First-principles data

Crystal	Case	Theory	Remark	lg(r_net / s⁻¹) per site, competing pathways excluded, T = 150 °C	lg(r_net / s⁻¹) per site, competing pathways excluded, T = 250 °C	lg(r_net / s⁻¹) per site, competing pathways excluded, T = 350 °C
OH-terminated monoclinic HfO2(-111) (2.3 terminal and 2.3 bridging OH nm⁻²)	reaction [C6H6N]* + Ru(EtCp)2 → EtCp* + [C6H6N]Ru(EtCp) (Ru(EtCp)2 = bis(ethylcyclopentadienyl)ruthenium) at a full inhibitor layer of aniline (bound by aniline + OH* → C6H6N* + H2O; 4.6 per nm²), less one molecule per cell,, 1.31 nm² slab cell, gas phase at 10 Pa	transition-state theory on rev-vdW-DF2//r2SCAN+rVV10	not checked against measurements; from a constrained structure, not a true saddle; the final products' energy is unknown; with estimated vibrations	-71.3	-57.9	-48.8